We ran DFT-r2SCAN on V₄SiC₃ (P6₃/mmc, hexagonal) and found that its avg. Bader vol. (V) is 8.1 Å³, its avg. Bader vol. (Si) is 17.2 Å³ and its avg. Bader vol. (C) is 10.4 Å³.

We ran DFT-r2SCAN on TiNiGa (P6̄m2, hexagonal) and found that its R at λ = 450 nm is 50 %, its R at λ = 550 nm is 52 %, its R at λ = 633 nm is 52 % and its R at λ = 650 nm is 52 %.

When Na3BiO(OH)4·2H2O (P-1) is calculated with r2SCAN+rVV10 shifted to the HSE06 gap, the n at 589 nm along the indicatrix axis 22° from the crystallographic c axis is 1.68, the 589 nm refractive index along an indicatrix axis inclined at 30° to a is 1.72 and the n (λ = 589 nm, E at 20° to b) is 1.74.

When Rb₃Li₂GaMo₄O₁₆ (I4̄2d, tetragonal) is calculated with DFT-r2SCAN, the nearest-neighbour Mo–O distance is 1.73 Å, the nearest-neighbour Ga–O distance is 1.83 Å, the nearest-neighbour Li–O distance is 1.93 Å and the nearest-neighbour Rb–O distance is 2.98 Å.